Simulation summary

InN6Sc2Y3 (#156) was studied in RPBE, where its directionally averaged hole effective mass (harmonic mean) equals 0.445 mₑ.
A 2D form of lead monoxide (biaxial in-plane strain ε = +1%) was studied in GLLB-SC, where its directionally averaged hole effective mass (harmonic mean) equals 1.824 mₑ.
Within r²SCAN, BiKO6Ti2 (#123) (remark: doubtful) is found to have a directionally averaged hole effective mass (harmonic mean) of 1.520 mₑ.
GeSi5 (Pmma) (at 4.5 GPa) was studied in GGA-PBE, where its directionally averaged hole effective mass (harmonic mean) equals 0.206 mₑ.